{"formula": "Na2MgGeO4", "sg": "Pc", "xc": "r²SCAN shifted to the HSE06 gap", "absorption threshold for vertical transitions at α = 1 μm⁻¹ [eV]": 5.49, "computed absorption onset relative to the band gap [eV]": 0.32, "absorption threshold for vertical transitions at α = 10 μm⁻¹ [eV]": 5.93, "absorption coefficient at 589 nm from direct transitions [per μm]": 0.00, "photovoltaic efficiency limit of a 0.5 μm film from direct optical transitions [%]": 0.0}